Task: estimate the r2SCAN+D3(BJ) result for Y3Sc2SiTe5 in C2/m.
Answer: D(E) averaged from about 0.4 eV below to about 0.4 eV above E_F 0.292 states/eV per atom

Task: estimate the PBEsol result for Mn2CaCs2Te4 in C2/m.
Answer: average electron effective mass 3.18 m_e

Q: What does RPA@r2SCAN give for AgCaAs in P-6m2?
A: The enthalpy of formation is -0.70 eV/atom.

Q: What does r2SCAN give for ordered HfSn0.5Ge0.5O4 in I-4m2 (+2.25% shear deformation between [110] and [001])?
A: The calculated E_g (direct) is 3.886 eV.

Q: What does EAM (force field) give for PbFe7 in I4/mmm?
A: The stiffness matrix element C44 is 72.93 GPa, the Poisson's ratio (Voigt–Reuss–Hill average) is 0.336, the longitudinal sound velocity v_l (polycrystalline) is 4.835 km s⁻¹, the polycrystalline shear wave velocity is 2.402 km s⁻¹ and the Debye temperature from elastic constants is 334.9 K.

Task: estimate the r2SCAN result for Bi4Ga4CdSe in R3m (P = 6 GPa).
Answer: ΔV/V_0 -10.16 %

Q: What does LDA give for Rb3ClBr2 in P-3m1?
A: The G_Hill is 8.65 GPa, the VRH-averaged elastic modulus E is 22.62 GPa, the stiffness matrix element C11 is 30.87 GPa, the stiffness matrix element C12 is 10.90 GPa and the stiffness matrix element C13 is 16.76 GPa.

Task: estimate the HSE06 result for ThCu2As2 in P-3m1 (on the lattice of ThCu2P2) (remark: doubtful: so small a gap may close between the k-points).
Answer: calculated band gap E_g 0.05 eV

Task: estimate the r2SCAN+D3(BJ) result for C18H10F2N2O4 in P21/c (remark: without LO-TO splitting).
Answer: highest phonon wavenumber at q = 0 (without LO–TO splitting) 3237 cm^-1

Q: What does r2SCAN give for Zn7Ta in Fm-3m?
A: The D(E) averaged from about 0.2 eV below to about 0.2 eV above E_F is 0.252 states/eV per atom.

Task: estimate the PET-OMat-S (machine-learned potential) result for Rh3TiZr2 in Immm.
Answer: G_Hill 43.88 GPa, VRH-averaged elastic modulus E 120.9 GPa, Poisson's ratio (Voigt–Reuss–Hill average) 0.378, longitudinal sound velocity v_l (polycrystalline) 5.088 km s⁻¹, polycrystalline shear wave velocity 2.255 km s⁻¹ and Debye temperature from elastic constants 293.1 K

Task: estimate the PBEsol+DMFT result for ordered MnRu2Sb0.25As0.75 in Pm-3m.
Answer: largest screened d-shell local moment in the paramagnetic phase 3.577 Bohr magnetons and maximum short-time (τ = 0) d-shell moment 3.728 Bohr magnetons